DFT results

Compound; System; Method; Result
aqueous [Hg(C3H4N2)(H2O)5]²⁺; "distorted octahedral, singlet, ligand bound by 1 ring N, protonated at ring N; ligand, in any protonation state: pyrazole"; ωB97M-V/SMD//B3LYP-D4 with no outer waters; "IAO partial charge of Hg 1.49 e; intrinsic atomic orbital charge on the pyrazole ligand 0.18 e; average intrinsic atomic orbital (IAO) charge per coordinated water molecule 0.07 e; maximum hydrogen IAO charge 0.441 e"
aqueous [Hg(C2H3N3)(H2O)5]²⁺; "octahedral, singlet, ligand bound by 1 ring N, protonated at ring N; ligand, in any protonation state: 1,2,4-triazole"; ωB97M-V/SMD//B3LYP-D4 with no outer waters; "IAO partial charge of Hg 1.49 e; intrinsic atomic orbital charge on the 1,2,4-triazole ligand 0.25 e; average intrinsic atomic orbital (IAO) charge per coordinated water molecule 0.05 e; maximum hydrogen IAO charge 0.440 e"